First-principles data

With r2SCAN+U+rVV10, we obtain for Rb2NiBr5 (I4mm) a Pugh ratio (K/G) of 3.10, a longitudinal wave speed cL of 2.47 km s⁻¹, a transverse speed of sound of 1.17 km s⁻¹, a Debye-averaged speed of sound of 1.32 km s⁻¹, a Debye temperature of 123 K and a κ_min of 0.26 W/mK.

Calculations on C5H8BrCuF2NO2 (P21/m, No. 11) with r2SCAN+rVV10 yield a Pugh ratio (K/G) of 3.36, a longitudinal wave speed cL of 3.86 km s⁻¹, a transverse speed of sound of 1.78 km s⁻¹, a Debye-averaged speed of sound of 2.01 km s⁻¹, a Debye temperature of 274 K and a κ_min of 0.87 W/mK.

With r2SCAN, we obtain for Ba6Bi2Al12O27 (R3, No. 146) a Pugh ratio (K/G) of 1.90, a longitudinal wave speed cL of 5.65 km s⁻¹, a transverse speed of sound of 3.14 km s⁻¹, a Debye-averaged speed of sound of 3.50 km s⁻¹, a Debye temperature of 422 K and a κ_min of 1.1 W/mK.

With r2SCAN, we obtain for Cu2B2SeS3 (C2, No. 5) a Pugh ratio (K/G) of 1.80, a longitudinal wave speed cL of 6.64 km s⁻¹, a transverse speed of sound of 3.75 km s⁻¹, a Debye-averaged speed of sound of 4.17 km s⁻¹, a Debye temperature of 507 K and a κ_min of 1.3 W/mK.

Calculations on Cr2Rh2N (R-3m, No. 166) with r2SCAN (remark: metallic, and in good metals electrons carry most of the heat) yield a Pugh ratio (K/G) of 1.60, a longitudinal wave speed cL of 6.46 km s⁻¹, a transverse speed of sound of 3.77 km s⁻¹, a Debye-averaged speed of sound of 4.18 km s⁻¹, a Debye temperature of 551 K and a κ_min of 1.5 W/mK.

Calculations on Sr2Rh12Sn7 (P-6) with r2SCAN (remark: metallic, and in good metals electrons carry most of the heat) yield a Pugh ratio (K/G) of 6.15, a longitudinal wave speed cL of 4.22 km s⁻¹, a transverse speed of sound of 1.54 km s⁻¹, a Debye-averaged speed of sound of 1.75 km s⁻¹, a Debye temperature of 197 K and a κ_min of 0.58 W/mK.

Calculations on Ca3NiGa3Ge2 (P-62m) with r2SCAN (remark: metallic, and in good metals electrons carry most of the heat) yield a Pugh ratio (K/G) of 1.40, a longitudinal wave speed cL of 5.10 km s⁻¹, a transverse speed of sound of 3.08 km s⁻¹, a Debye-averaged speed of sound of 3.41 km s⁻¹, a Debye temperature of 376 K and a κ_min of 0.86 W/mK.

Calculations on HfZrCoAs (P21/m, No. 11) with r2SCAN (remark: metallic, and in good metals electrons carry most of the heat) yield a Pugh ratio (K/G) of 1.69, a longitudinal wave speed cL of 5.17 km s⁻¹, a transverse speed of sound of 2.97 km s⁻¹, a Debye-averaged speed of sound of 3.30 km s⁻¹, a Debye temperature of 379 K and a κ_min of 0.92 W/mK.